clean Ge(001)-2×1, neutral Si atom on Ge's site, 1.28 nm² cell / r²SCAN+rVV10 / average bond length between a Si atom in the sixth atomic layer and its host neighbors 2.41 Å / mean length of the Si atom's bonds to the host (in the ninth atomic layer) 2.41 Å
clean AlN(11-20), reaction Si (adatom) + Al (top layer) → Si (top layer) + Al (adatom) (incorporation of an adatom), 1.07 nm² cell / r²SCAN+rVV10 / average Si-surface bond length for an adsorbed Si atom 2.36 Å
clean InN(10-10), reaction Si (adatom) + In (top layer) → Si (top layer) + In (adatom) (incorporation of an adatom), 1.61 nm² cell / r²SCAN+rVV10 / average Si-surface bond length for an adsorbed Si atom 2.25 Å / average distance from the top-layer Si atom to its bonded host neighbors 1.70 Å
clean (2×2)-reconstructed GaAs(111)A surface, neutral Si atom on Ga's site, 1.66 nm² cell / r²SCAN+rVV10 / average Si-host bond distance d<sub>avg</sub> (surface atomic layer) 2.37 Å / mean distance from Si in the third atomic layer to its bonded host neighbours 2.40 Å / mean length of the Si atom's bonds to the host (in the fifth atomic layer) 2.39 Å